crystal	system	method	remark	result
the reaction Al(CH3)2Cl* → Al(CH3)Cl* + CH3* on Al-terminated Al3Ta(110) precovered with 17.2 Al per nm²	1.4 nm² cell	rev-vdW-DF2	-	breaking Al-C bond distance at the TS 2.54 angstrom; rigid-slab imaginary frequency at the first-order saddle point, given as a positive number 94 cm-1; net Bader charge of the adsorbate at the transition state -1.00 e; ZPE correction to the forward barrier -0.01 eV
reaction Al(CH3)2Cl* → Al(CH3)Cl* + CH3* on Al-terminated γ-TiAl(110) precovered with 17.5 F per nm²	lateral cell area: 1.37 nm²	rev-vdW-DF2	the layer has a lower arrangement that the search missed; the barrier may be too high, as the path starts above the reactants' lowest state; the surface itself rearranges; the search may have missed a lower arrangement of the layer; may include a further rebuilding of the surface; DFT didn't follow the whole path	breaking Al-C bond distance at the TS 1.98 angstrom; rigid-slab imaginary frequency at the first-order saddle point, given as a positive number 3 cm-1; ZPE correction to the forward barrier -0.02 eV
reaction Al(CH3)* → Al* + CH3* on Al/Rh-terminated RhAl(110) precovered with 5.9 P per nm²	lateral cell area: 1.01 nm²	rev-vdW-DF2	the surface itself rearranges; the barrier may be too low, as DFT didn't follow the whole path	breaking Al-C bond distance at the TS 2.77 angstrom; rigid-slab imaginary frequency at the first-order saddle point, given as a positive number 28 cm-1; net Bader charge of the adsorbate at the transition state 1.02 e; ZPE correction to the forward barrier -0.04 eV
reaction Al(C2H5)2(dmap)* → Al(C2H5)(dmap)* + C2H5* on Al/Cu-terminated θ-CuAl2(101)	dmap: 1-dimethylamino-2-propoxide	rev-vdW-DF2	-	breaking Al-C bond distance at the TS 2.34 angstrom; rigid-slab imaginary frequency at the first-order saddle point, given as a positive number 434 cm-1; net Bader charge of the adsorbate at the transition state -0.33 e; ZPE correction to the forward barrier -0.01 eV